First-principles data

## alpha-quartz germanium dioxide, H_i, N↑ − N↓ equivalent to 0 μB at q = +1 and 1 μB at q = 0
HSE06 results
remark: one charge is never the lowest (negative U); such values missed their lab check
E_rel (q = +1, from the q = 0 geometry): 2.37 eV
Huang–Rhys factor on the q = +1 potential energy surface, starting from the q = 0 structure: 90
ħΩ (charge +1, +1/0 configuration coordinate): 24 meV
ħΩ (charge 0, +1/0 configuration coordinate): 22 meV
luminescence band width at 0 K for capture of a hole by the defect with charge 0: 0.58 eV

## β-gallium oxide in C2/m, Ta_Ga, Ga site, CN = 6 (O), d_avg = 2.00 Å, M = 0 μB (q = +2), 1 μB (q = +1)
r2SCAN results
remark: one charge would lose its carrier to a band; such values missed their lab check
E_rel (q = +2, from the q = +1 geometry): 0.94 eV
Huang–Rhys factor on the q = +2 potential energy surface, starting from the q = +1 structure: 19
ħΩ (charge +2, +2/+1 configuration coordinate): 43 meV
ħΩ (charge +1, +2/+1 configuration coordinate): 35 meV

## β-silicon nitride, C_Si–B_Si pair, μ_tot(q = +1) = 2 μB, μ_tot(q = 0) = 1 μB, q = +1 in a metastable atomic configuration
HISS results
remark: such values missed their lab check
E_rel (q = +1, from the q = 0 geometry): 1.02 eV
Huang–Rhys factor on the q = +1 potential energy surface, starting from the q = 0 structure: 15
ħΩ (charge +1, +1/0 configuration coordinate): 59 meV
E_rel (q = 0, from the q = +1 geometry): 1.21 eV
Huang–Rhys factor on the q = 0 potential energy surface, starting from the q = +1 structure: 16
ħΩ (charge 0, +1/0 configuration coordinate): 70 meV

## 4H-SiC in P63mc, B on C's site next to a vacancy of Si, on the hexagonal site of C and the hexagonal site of Si, net spin 0 μB at charge +1 and 1 μB at charge 0
HSE06 results
remark: one charge is never the lowest (negative U); the same atoms are lower as another defect; the spin is unsure; it has rearranged away from the named sites; such values missed their lab check
E_rel (q = +1, from the q = 0 geometry): 0.56 eV
Huang–Rhys factor on the q = +1 potential energy surface, starting from the q = 0 structure: 13
ħΩ (charge +1, +1/0 configuration coordinate): 38 meV
E_rel (q = 0, from the q = +1 geometry): 0.54 eV
Huang–Rhys factor on the q = 0 potential energy surface, starting from the q = +1 structure: 12
ħΩ (charge 0, +1/0 configuration coordinate): 40 meV

## C-type scandium oxide, H_i, N↑ − N↓ equivalent to 0 μB at q = +1 and 1 μB at q = 0
r2SCAN results
remark: one charge is never the lowest (negative U); such values missed their lab check
E_rel (q = +1, from the q = 0 geometry): 4.46 eV

## h-boron nitride, O_N, N↑ − N↓ equivalent to 0 μB at q = +1 and 1 μB at q = 0
HSE06 results
remark: such values missed their lab check
E_rel (q = +1, from the q = 0 geometry): 1.52 eV
Huang–Rhys factor on the q = +1 potential energy surface, starting from the q = 0 structure: 27
ħΩ (charge +1, +1/0 configuration coordinate): 54 meV
ħΩ (charge 0, +1/0 configuration coordinate): 50 meV
luminescence band width at 0 K for capture of a hole by the defect with charge 0: 0.77 eV

## rock-salt magnesium oxide, Tc_Mg, N↑ − N↓ equivalent to 2 μB at q = +1 and 1 μB at q = 0
r2SCAN results
remark: such values missed their lab check
E_rel (q = +1, from the q = 0 geometry): 1.14 eV
Huang–Rhys factor on the q = +1 potential energy surface, starting from the q = 0 structure: 14
ħΩ (charge +1, +1/0 configuration coordinate): 76 meV
E_rel (q = 0, from the q = +1 geometry): 1.17 eV
Huang–Rhys factor on the q = 0 potential energy surface, starting from the q = +1 structure: 15
ħΩ (charge 0, +1/0 configuration coordinate): 75 meV

## α-quartz SiO2 in P3221, F on O's site next to a vacancy of O, net spin 1 μB at charge +2 and 0 μB at charge +1, in a metastable form at charge +2
r2SCAN results
remark: one charge is never the lowest (negative U); the pair isn't bound at some charges; one charge would lose its carrier to a band; from an extrapolated curve; such values missed their lab check
E_rel (q = +2, from the q = +1 geometry): 1.55 eV
Huang–Rhys factor on the q = +2 potential energy surface, starting from the q = +1 structure: 52

## alpha-Al2O3 in R-3c, C on Al's site next to a vacancy of O, net spin 1 μB at charge -2 and 0 μB at charge -3, in a metastable form at charge -2
HSE06 results
remark: it has rearranged away from the named sites; the same atoms are lower as another defect; one charge is never the lowest (negative U); such values missed their lab check
E_rel (q = -3, from the q = -2 geometry): 5.04 eV

## monoclinic zirconia, N_i, μ_tot(q = +4) = 1 μB, μ_tot(q = +3) = 0 μB, q = +3 in a metastable atomic configuration
r2SCAN results
remark: one charge is never the lowest (negative U); from an extrapolated curve; such values missed their lab check
E_rel (q = +4, from the q = +3 geometry): 1.47 eV
Huang–Rhys factor on the q = +4 potential energy surface, starting from the q = +3 structure: 28

## m-hafnium oxide, Ta_Hf–Sn_Hf pair, N↑ − N↓ equivalent to 1 μB at q = -2 and 2 μB at q = -3
r2SCAN results
remark: the pair isn't bound at some charges; one charge would lose its carrier to a band; such values missed their lab check
E_rel (q = -2, from the q = -3 geometry): 0.72 eV
Huang–Rhys factor on the q = -2 potential energy surface, starting from the q = -3 structure: 16
ħΩ (charge -2, -2/-3 configuration coordinate): 36 meV
ħΩ (charge -3, -2/-3 configuration coordinate): 33 meV

## wurtzite zinc oxide, Mo_Zn, N↑ − N↓ equivalent to 0 μB at q = +4 and 1 μB at q = +3
DD-r²SCAN results
remark: an unsure charge correction; such values missed their lab check
E_rel (q = +4, from the q = +3 geometry): 1.08 eV
Huang–Rhys factor on the q = +4 potential energy surface, starting from the q = +3 structure: 37
ħΩ (charge +4, +4/+3 configuration coordinate): 26 meV
E_rel (q = +3, from the q = +4 geometry): 1.21 eV
Huang–Rhys factor on the q = +3 potential energy surface, starting from the q = +4 structure: 41
ħΩ (charge +3, +4/+3 configuration coordinate): 26 meV

## zinc-blende ZnSe in F-43m, Sn_Zn, N↑ − N↓ equivalent to 1 μB at q = +1 and 0 μB at q = 0
DD-r²SCAN results
remark: such values missed their lab check
E_rel (q = +1, from the q = 0 geometry): 0.42 eV
Huang–Rhys factor on the q = +1 potential energy surface, starting from the q = 0 structure: 21
ħΩ (charge +1, +1/0 configuration coordinate): 18 meV
E_rel (q = 0, from the q = +1 geometry): 0.44 eV
Huang–Rhys factor on the q = 0 potential energy surface, starting from the q = +1 structure: 23
ħΩ (charge 0, +1/0 configuration coordinate): 18 meV

## zinc-blende AlAs in F-43m, vacancy of As, net spin 1 μB at charge 0 and 0 μB at charge -1
DD-r²SCAN results
remark: one charge is never the lowest (negative U); such values missed their lab check
E_rel (q = 0, from the q = -1 geometry): 0.52 eV
Huang–Rhys factor on the q = 0 potential energy surface, starting from the q = -1 structure: 32
ħΩ (charge 0, 0/-1 configuration coordinate): 16 meV
E_rel (q = -1, from the q = 0 geometry): 0.61 eV
Huang–Rhys factor on the q = -1 potential energy surface, starting from the q = 0 structure: 28
ħΩ (charge -1, 0/-1 configuration coordinate): 21 meV

## IGZO (InGaZnO4) in P2/m, V_In–Mg_Zn pair, ordered cation arrangement, at the In site with 6 O nearest neighbours, mean distance 2.19 Å, net magnetization 1 μB in charge state 0 and 2 μB in charge state -1, metastable structure in charge state 0
DD-r²SCAN results
remark: the same atoms are lower as another defect; may be a broken-symmetry spin state; the pair isn't bound at some charges; from an extrapolated curve; such values missed their lab check
E_rel (q = 0, from the q = -1 geometry): 0.79 eV
Huang–Rhys factor on the q = 0 potential energy surface, starting from the q = -1 structure: 30

## c-silicon, Cr_i–Al_Si pair, N↑ − N↓ equivalent to 4 μB at q = +1 and 5 μB at q = 0
r2SCAN results
remark: such values missed their lab check
E_rel (q = +1, from the q = 0 geometry): 0.05 eV
Huang–Rhys factor on the q = +1 potential energy surface, starting from the q = 0 structure: 2.1
ħΩ (charge +1, +1/0 configuration coordinate): 23 meV
E_rel (q = 0, from the q = +1 geometry): 0.05 eV
Huang–Rhys factor on the q = 0 potential energy surface, starting from the q = +1 structure: 2.3
ħΩ (charge 0, +1/0 configuration coordinate): 24 meV

## ordered Hf0.5Zr0.5O2 in Pc, C_O, at an O site coordinated by 1 Hf and 2 Zr (mean distance 2.11 Å), magnetic moment 0 μB in charge state 0 and 1 μB in charge state -1, metastable configuration in charge state -1
HSE06 results
remark: one charge is never the lowest (negative U); a lower electronic state was found; from an extrapolated curve; such values missed their lab check
E_rel (q = -1, from the q = 0 geometry): 3.01 eV

## bixbyite In2O3 in Ia-3, F on O's site next to a vacancy of In, on the In site with 6 O neighbours at a mean 2.19 Å, net spin 2 μB at charge +2 and 1 μB at charge +1
HSE06 results
remark: the same atoms are lower as another defect; such values missed their lab check
E_rel (q = +2, from the q = +1 geometry): 0.89 eV
Huang–Rhys factor on the q = +2 potential energy surface, starting from the q = +1 structure: 28
ħΩ (charge +2, +2/+1 configuration coordinate): 27 meV
E_rel (q = +1, from the q = +2 geometry): 1.10 eV
Huang–Rhys factor on the q = +1 potential energy surface, starting from the q = +2 structure: 32
ħΩ (charge +1, +2/+1 configuration coordinate): 31 meV

## zinc-blende Si0.5Ge0.5, V_Si–B_Si pair, atomically ordered alloy, net magnetization 2 μB/cell (q = -1), 1 μB/cell (q = -2)
HISS results
remark: the spin is unsure; the pair isn't bound at some charges; such values missed their lab check
E_rel (q = -1, from the q = -2 geometry): 0.19 eV
Huang–Rhys factor on the q = -1 potential energy surface, starting from the q = -2 structure: 15
ħΩ (charge -1, -1/-2 configuration coordinate): 13 meV
E_rel (q = -2, from the q = -1 geometry): 0.08 eV
Huang–Rhys factor on the q = -2 potential energy surface, starting from the q = -1 structure: 6.4
ħΩ (charge -2, -1/-2 configuration coordinate): 13 meV

## zinc-blende gallium arsenide in F-43m, Mo_i, N↑ − N↓ equivalent to 1 μB at q = +1 and 0 μB at q = 0
r2SCAN results
remark: such values missed their lab check
E_rel (q = +1, from the q = 0 geometry): 0.15 eV
Huang–Rhys factor on the q = +1 potential energy surface, starting from the q = 0 structure: 11
ħΩ (charge +1, +1/0 configuration coordinate): 13 meV
E_rel (q = 0, from the q = +1 geometry): 0.16 eV
Huang–Rhys factor on the q = 0 potential energy surface, starting from the q = +1 structure: 10
ħΩ (charge 0, +1/0 configuration coordinate): 14 meV

## disilicon dinitride oxide (Si2N2O) in Cmc21, P_Si, N↑ − N↓ equivalent to 0 μB at q = +1 and 1 μB at q = 0
DD-r²SCAN results
remark: one charge is never the lowest (negative U); from an extrapolated curve; such values missed their lab check
E_rel (q = 0, from the q = +1 geometry): 2.55 eV
Huang–Rhys factor on the q = 0 potential energy surface, starting from the q = +1 structure: 47

## cubic Y2O3 in Ia-3, Sb on Y's site, on the Y site with 6 O neighbours at a mean 2.28 Å, net spin 1 μB at charge +1 and 0 μB at charge 0
r2SCAN results
remark: one charge is never the lowest (negative U); such values missed their lab check
E_rel (q = +1, from the q = 0 geometry): 1.25 eV
Huang–Rhys factor on the q = +1 potential energy surface, starting from the q = 0 structure: 33
ħΩ (charge +1, +1/0 configuration coordinate): 33 meV
E_rel (q = 0, from the q = +1 geometry): 1.31 eV
Huang–Rhys factor on the q = 0 potential energy surface, starting from the q = +1 structure: 35
ħΩ (charge 0, +1/0 configuration coordinate): 33 meV

## wurtzite gallium nitride, V_Ga–Al_Ga pair, N↑ − N↓ equivalent to 1 μB at q = -2 and 0 μB at q = -3
DD-r²SCAN results
remark: such values missed their lab check
E_rel (q = -2, from the q = -3 geometry): 0.60 eV
Huang–Rhys factor on the q = -2 potential energy surface, starting from the q = -3 structure: 14
ħΩ (charge -2, -2/-3 configuration coordinate): 38 meV
E_rel (q = -3, from the q = -2 geometry): 0.67 eV
Huang–Rhys factor on the q = -3 potential energy surface, starting from the q = -2 structure: 14
ħΩ (charge -3, -2/-3 configuration coordinate): 42 meV

## rhombohedral lanthanum aluminate, Cu_Al, N↑ − N↓ equivalent to 0 μB at q = +2 and 1 μB at q = +1
r2SCAN results
remark: the spin is unsure; one charge would lose its carrier to a band; such values missed their lab check
E_rel (q = +2, from the q = +1 geometry): 0.53 eV
Huang–Rhys factor on the q = +2 potential energy surface, starting from the q = +1 structure: 11
ħΩ (charge +2, +2/+1 configuration coordinate): 32 meV
E_rel (q = +1, from the q = +2 geometry): 0.62 eV
Huang–Rhys factor on the q = +1 potential energy surface, starting from the q = +2 structure: 12
ħΩ (charge +1, +2/+1 configuration coordinate): 37 meV

## diamond (carbon), V_C–V_C pair, N↑ − N↓ equivalent to 0 μB at q = +2 and 1 μB at q = +1
HISS results
remark: such values missed their lab check
E_rel (q = +2, from the q = +1 geometry): 0.13 eV
Huang–Rhys factor on the q = +2 potential energy surface, starting from the q = +1 structure: 1.7
ħΩ (charge +2, +2/+1 configuration coordinate): 76 meV
E_rel (q = +1, from the q = +2 geometry): 0.13 eV
Huang–Rhys factor on the q = +1 potential energy surface, starting from the q = +2 structure: 1.7
ħΩ (charge +1, +2/+1 configuration coordinate): 79 meV

## zinc-blende indium phosphide, Na_In, N↑ − N↓ equivalent to 1 μB at q = -1 and 0 μB at q = -2
DD-r²SCAN results
remark: from an extrapolated curve; such values missed their lab check
E_rel (q = -1, from the q = -2 geometry): 0.24 eV
Huang–Rhys factor on the q = -1 potential energy surface, starting from the q = -2 structure: 18

## tetragonal rutile tin dioxide, Os_Sn, N↑ − N↓ equivalent to 3 μB at q = +1 and 2 μB at q = 0
HSE06 results
remark: such values missed their lab check
E_rel (q = +1, from the q = 0 geometry): 0.69 eV
Huang–Rhys factor on the q = +1 potential energy surface, starting from the q = 0 structure: 14
ħΩ (charge +1, +1/0 configuration coordinate): 40 meV
E_rel (q = 0, from the q = +1 geometry): 0.69 eV
Huang–Rhys factor on the q = 0 potential energy surface, starting from the q = +1 structure: 14
ħΩ (charge 0, +1/0 configuration coordinate): 40 meV

## tetragonal strontium titanate in I4/mcm, Ru_Ti, N↑ − N↓ equivalent to 2 μB at q = +2 and 3 μB at q = +1
HISS results
remark: depends on the cell's size; may include a distortion of the host itself; such values missed their lab check
E_rel (q = +2, from the q = +1 geometry): 0.86 eV
Huang–Rhys factor on the q = +2 potential energy surface, starting from the q = +1 structure: 16
ħΩ (charge +2, +2/+1 configuration coordinate): 45 meV
E_rel (q = +1, from the q = +2 geometry): 0.93 eV
Huang–Rhys factor on the q = +1 potential energy surface, starting from the q = +2 structure: 17
ħΩ (charge +1, +2/+1 configuration coordinate): 46 meV

## germanium-I, F_i–S_Ge pair, N↑ − N↓ equivalent to 1 μB at q = 0 and 0 μB at q = -1
DD-r²SCAN results
remark: one charge is never the lowest (negative U); it has rearranged away from the named sites; from an extrapolated curve; such values missed their lab check
E_rel (q = -1, from the q = 0 geometry): 0.34 eV

## zircon-type ZrSiO4, V_O, N↑ − N↓ equivalent to 0 μB at q = +2 and 1 μB at q = +1
HSE06 results
remark: one charge is never the lowest (negative U); such values missed their lab check
E_rel (q = +2, from the q = +1 geometry): 2.69 eV
E_rel (q = +1, from the q = +2 geometry): 1.67 eV

## rutile titanium dioxide in P42/mnm, Tc_Ti, N↑ − N↓ equivalent to 3 μB at q = -2 and 4 μB at q = -3
DD-r²SCAN results
remark: depends on the cell's size; from an extrapolated curve; such values missed their lab check
E_rel (q = -2, from the q = -3 geometry): 0.73 eV
Huang–Rhys factor on the q = -2 potential energy surface, starting from the q = -3 structure: 15

## 2H-molybdenum disulfide, Re_Mo, N↑ − N↓ equivalent to 0 μB at q = +1 and 1 μB at q = 0
r2SCAN results
remark: from an extrapolated curve; such values missed their lab check
E_rel (q = 0, from the q = +1 geometry): 0.10 eV
Huang–Rhys factor on the q = 0 potential energy surface, starting from the q = +1 structure: 5.7